{"compound": "BaGaF5", "space_group": "P212121", "method": "HSE06 hybrid DFT", "calculated band gap [eV]": 8.61}